DFT results

Within vdW-DF-cx, a neutral missing K atom in Cl4FK2V (space group P4/mmm, tetragonal) (32-atom supercell) is found to have a density of electronic states g(E) within roughly 0.4 eV on either side of the Fermi level of 0.467 states/eV per atom, a spin polarization P close to the Fermi level of 100 %, a total spin moment m_s of the cell of 7 Bohr magnetons and a max. atomic spin moment m_s of 1.674 Bohr magnetons.

A neutral Ir antisite on the Co site in Co4IrNb (space group F-43m, cubic) (24-atom supercell) was studied in hybrid DFT (HSE06) (remark: doubtful: the run may have ended in a false, metastable or unconverged electronic or spin state), where its density of electronic states g(E) within roughly 0.4 eV on either side of the Fermi level equals 0.314 states/eV per atom, its spin polarization P close to the Fermi level equals -8.63 %, its total spin moment m_s of the cell equals 29.66 Bohr magnetons and its max. atomic spin moment m_s equals 2.128 Bohr magnetons.

A neutral missing W atom (site 1 of 2) in MoSi10Ta2W2 (space group Fmm2, orthorhombic) (45-atom supercell) was studied in BEEF-vdW, where its density of electronic states g(E) within roughly 0.4 eV on either side of the Fermi level equals 0.269 states/eV per atom.

A neutral Cr antisite on the Ga site in Al2CrGa (space group I4/mmm, tetragonal) (32-atom supercell) was studied in hybrid DFT (HSE06), where its density of electronic states g(E) within roughly 0.4 eV on either side of the Fermi level equals 0.257 states/eV per atom, its spin polarization P close to the Fermi level equals 7.61 %, its total spin moment m_s of the cell equals 3.491 Bohr magnetons and its max. atomic spin moment m_s equals 3.671 Bohr magnetons.

Ga replacing In (site 2 of 2) in In4La5Sr (space group P4/mmm, tetragonal) (1 out of 16) was studied in DFT-PBEsol, where its density of electronic states g(E) within roughly 0.4 eV on either side of the Fermi level equals 1.052 states/eV per atom.

Within N12, Ti replacing Pu in plutonium trichloride (PuCl3) (space group P63/m, hexagonal) (1 out of 6) (remark: doubtful) is found to have a density of electronic states g(E) within roughly 0.4 eV on either side of the Fermi level of 1.206 states/eV per atom and a spin polarization P close to the Fermi level of 98.33 %.

Within DFT-PBEsol, Mg5Sc3 (space group I4/mmm, tetragonal) is found to have a density of electronic states g(E) within roughly 0.4 eV on either side of the Fermi level of 0.876 states/eV per atom.

Sb replacing Te (site 2 of 2) in zirconium ditelluride (ZrTe2) (space group P63mc, hexagonal) (1 out of 16) was studied in DFT (LDA) (remark: doubtful: the average over energy may be far from the value at the Fermi level itself, and can even change the other way), where its density of electronic states g(E) within roughly 0.4 eV on either side of the Fermi level equals 0.354 states/eV per atom.